DFT results

Crystal	Space group	Method	Result
NaAgBe$_2$F$_6$	C2/c, monoclinic	r²SCAN	energy offset between the first and second valence bands 0.00 eV
C$_{12}$H$_{12}$BrPS	P-1, triclinic	r2SCAN+rVV10 shifted to the HSE06 gap	static refractive index n(0) 1.84; electronic dielectric constant 3.37; refractive index at 589 nm 1.89; birefringence Δn at long wavelengths 0.237; refractive-index anisotropy at 589 nm 0.266; V$_d$ 19
Zr5Te	C2/m	r²SCAN	CIELAB lightness L* 80; a* value 1; CIELAB b* 4; C*$_{ab}$ 5
Rb$_3$Cd$_2$F$_7$	I4/mmm, tetragonal	r²SCAN	V/N 18.4 Å³ per atom
ScRh$_3$Si$_7$	R-3c, rhombohedral	r²SCAN	optical reflectivity R at 450 nm 50 %; optical reflectivity R at 550 nm 50 %; optical reflectivity R at 633 nm 49 %; optical reflectivity R at 650 nm 49 %
Ba$_3$Ti$_2$S$_7$	Cmmm, orthorhombic	r2SCAN+rVV10	5p orbital population per Ba atom (occupied states) 6.0; Ba 5p-band center vs. VBM (occupied states) -12.48 eV; 3d orbital population per Ti atom (occupied states) 2.7; 3p orbital population per S atom (occupied states) 5.0; S 3p-band center vs. VBM (occupied states) -2.27 eV
Tl$_2$Ra$_2$Ca$_2$Cu$_3$O$_{10}$	Imm2, orthorhombic	r2SCAN+U	V/N 14.7 Å³ per atom
BaSrSn	Pnma, orthorhombic	r2SCAN shifted to the HSE06 gap	static refractive index n(0) 4.05; electronic dielectric constant 16.4; refractive index at 589 nm 3.28; birefringence Δn at long wavelengths 0.157; refractive-index anisotropy at 589 nm 0.248; photon energy hν at the 1 per micron onset of direct absorption 0.58 eV
V2RuIr5	Pbam	r²SCAN	3d orbital population per V atom (occupied states) 3.8; barycentre of the filled part of the V 3d band referenced to the Fermi energy -2.57 eV; 4d orbital population per Ru atom (occupied states) 7.2; barycentre of the filled part of the Ru 4d band referenced to the Fermi energy -3.03 eV; 5d orbital population per Ir atom (occupied states) 7.8; barycentre of the filled part of the Ir 5d band referenced to the Fermi energy -3.70 eV
KNa$_2$O(OH)	I4mm, tetragonal	r²SCAN	average Bader charge of K 0.81 e; average Bader charge of Na 0.83 e; average Bader charge of O -1.52 e; average Bader charge of H 0.59 e
MoNiIr	P21/m	r²SCAN	EFG tensor eigenvalue V$_{zz}$ for Mo 1.80 ×10²¹ V/m²; Mo quadrupolar asymmetry parameter η$_Q$ 0.30; magnitude of the Mo quadrupole coupling constant 0.959 MHz; highest Mo NQR frequency 0.283 MHz; EFG tensor eigenvalue V$_{zz}$ for Ni -2.11 ×10²¹ V/m²; Ni quadrupolar asymmetry parameter η$_Q$ 0.14
TiPdPt$_{14}$	P4/mmm, tetragonal	r²SCAN	bare plasma frequency ω$_{pl}$ 4.96 eV; root mean square (RMS) electron velocity on the Fermi surface 3.20 ×10⁵ m/s; ρ$_0$ × λ 7.22 ×10⁻¹⁶ Ω m²; smallest intraband plasma frequency 4.73 eV; ħω_p (max) 5.06 eV; resistivity scaling figure of merit ρλ for the best axis 7.03 ×10⁻¹⁶ Ω m²